Computed values

Crystal; System; Method; Remark; Most stable defect charge state with the Fermi energy at the valence-band maximum of In0.5Ga0.5As [e]; Thermodynamically stable charge state at E_F = E_CBM in In0.5Ga0.5As [e]
interstitial H near the interface of Al2O3 on cation-terminated In0.5Ga0.5As(001); 0.4 Å into the amorphous Al2O3 from interface 1, the upper cation-terminated (001) face of In0.5Ga0.5As against Al2O3, bonded to 1 O at charge +1, bonded to 1 In at charge -1; TASK; "one site in one model; shallow levels aren't counted; includes a wider rearrangement of the stack"; 1; -1